Calculated properties

DFT-PBEsol predicts that BaHfTi2O7 in Imma has a volume of 12.1 Å³/atom.

MACE-MPA-0 (machine-learned potential) gives F4FeMn in Cmmm a bulk modulus of 82 GPa.

When TiS (P63/mmc) is measured, the formation enthalpy is -63.4 kcal/mol (298 K). BLYP predicts that titanium monosulfide in R-3m (remark: doubtful: it includes the strain energy of another functional's geometry) has a formation energy of -1.22 eV/atom.

DFT-PBE gives an ultrathin sheet of MoS5SeW2 a lattice constant a of 3.208 Å, a lattice constant b of 16.66 Å, a mean distance to the nearest neighbour of 2.429 Å and a height between the outermost atoms of 3.318 Å.

DFT (LDA) gives yttrium oxide in P21/m ((010) plane strained biaxially by +1.5%, remaining dimensions unchanged) an electron effective mass of 0.99 m_e.

SevenNet-l3i5 (machine-learned potential) gives AsGa4PSb2 in Pm (+1.2% uniaxial strain parallel to [100]) a volume of 25.7 Å³/atom.

DFT-PBEsol predicts that AsBa2NbO6 in P4/mmm has a density of 6.471 g/cm³, a mean distance to the nearest neighbour of 2.169 Å, a lattice constant a of 4.081 Å, a lattice constant c of 8.294 Å and a mean distance from the As site to its 6 nearest neighbours of 2.094 Å.

DFT-PBEsol predicts that As2Ga2In2PSb in Pmm2 (+1.6% uniaxial strain parallel to [001]) has a volume of 26.2 Å³/atom.

DFT-HSE06 gives S2ScTl in P63/mmc a calculated smallest direct gap of 2.564 eV.

DFT-PBE gives SnSi7C8 in Pm (+1.5% biaxial strain in the (001) plane, other dimensions held) (remark: doubtful) an electron effective mass of 0.37 m_e.

DFT-PBE gives GaBP2 in R3m (-0.8% biaxial strain in the (0001) plane) a volume of 15.9 Å³/atom.

DFT-PBEsol gives N3NbTa2 in Pmc21 a density of states within about 0.4 eV of the Fermi level of 0.124 states/eV per atom.